Calculated properties

4H-SiC in P63mc, P on Si's site next to interstitial H, on the quasi-cubic site of Si, net spin 0 μB at charge +2 and 1 μB at charge +1, in a metastable form at charge +1 / HISS (remark: one charge is never the lowest (negative U); it has rearranged away from the named sites; the pair isn't bound at some charges; from an extrapolated curve; such values missed their lab check) / structural relaxation energy of the q = +1 state from the atomic positions of the q = +2 state 1.08 eV
alpha-Al2O3, hafnium-on-aluminum substitution, M_tot = 1 μ_B at q = 0, M_tot = 0 μ_B at q = -1 / DD-r²SCAN (remark: a lower electronic state was found; such values missed their lab check) / structural relaxation energy of the q = 0 state from the atomic positions of the q = -1 state 2.56 eV / structural relaxation energy of the q = -1 state from the atomic positions of the q = 0 state 2.19 eV
monoclinic HfO2, silver-on-hafnium substitution, M_tot = 0 μ_B at q = +1, M_tot = 1 μ_B at q = 0 / DFT-HSE06 (remark: one charge is never the lowest (negative U); from an extrapolated curve; such values missed their lab check) / structural relaxation energy of the q = +1 state from the atomic positions of the q = 0 state 4.25 eV
beta-Si3N4, zirconium-on-silicon substitution, M_tot = 0 μ_B at q = 0, M_tot = 1 μ_B at q = -1 / HISS (remark: such values missed their lab check) / structural relaxation energy of the q = 0 state from the atomic positions of the q = -1 state 0.91 eV / Huang–Rhys factor S for relaxation in charge state 0 from the geometry of charge state -1 18 / effective mode energy in charge state 0, one-dimensional 0/-1 configuration coordinate 44 meV / structural relaxation energy of the q = -1 state from the atomic positions of the q = 0 state 0.82 eV / Huang–Rhys factor S for relaxation in charge state -1 from the geometry of charge state 0 16 / effective mode energy in charge state -1, one-dimensional 0/-1 configuration coordinate 42 meV
baddeleyite (ZrO2), fluorine at an interstitial site, spin state with total moment 1 μB for defect charge 0 and 0 μB for defect charge -1, metastable form of the defect at charge 0 / HISS (remark: such values missed their lab check) / structural relaxation energy of the q = 0 state from the atomic positions of the q = -1 state 1.60 eV / Huang–Rhys factor S for relaxation in charge state 0 from the geometry of charge state -1 39 / effective mode energy in charge state 0, one-dimensional 0/-1 configuration coordinate 37 meV / structural relaxation energy of the q = -1 state from the atomic positions of the q = 0 state 1.76 eV / Huang–Rhys factor S for relaxation in charge state -1 from the geometry of charge state 0 41 / effective mode energy in charge state -1, one-dimensional 0/-1 configuration coordinate 40 meV
InGaZnO4 in P2/m, vacancy of Ga, with its cations ordered, net spin 1 μB at charge -2 and 0 μB at charge -3 / DD-r²SCAN (remark: one charge is never the lowest (negative U); the same atoms are lower as another defect; such values missed their lab check) / structural relaxation energy of the q = -2 state from the atomic positions of the q = -3 state 1.12 eV / Huang–Rhys factor S for relaxation in charge state -2 from the geometry of charge state -3 42 / effective mode energy in charge state -2, one-dimensional -2/-3 configuration coordinate 23 meV / structural relaxation energy of the q = -3 state from the atomic positions of the q = -2 state 1.40 eV / Huang–Rhys factor S for relaxation in charge state -3 from the geometry of charge state -2 40 / effective mode energy in charge state -3, one-dimensional -2/-3 configuration coordinate 31 meV
α-GaN, arsenic-on-gallium substitution, M_tot = 1 μ_B at q = +1, M_tot = 0 μ_B at q = 0 / DFT-r2SCAN (remark: one charge is never the lowest (negative U); such values missed their lab check) / structural relaxation energy of the q = +1 state from the atomic positions of the q = 0 state 1.24 eV
w-AlN, nitrogen vacancy, M_tot = 0 μ_B at q = +1, M_tot = 1 μ_B at q = 0 / HISS (remark: such values missed their lab check) / structural relaxation energy of the q = +1 state from the atomic positions of the q = 0 state 1.04 eV / Huang–Rhys factor S for relaxation in charge state +1 from the geometry of charge state 0 20 / effective mode energy in charge state +1, one-dimensional +1/0 configuration coordinate 47 meV / structural relaxation energy of the q = 0 state from the atomic positions of the q = +1 state 1.01 eV / Huang–Rhys factor S for relaxation in charge state 0 from the geometry of charge state +1 19 / effective mode energy in charge state 0, one-dimensional +1/0 configuration coordinate 48 meV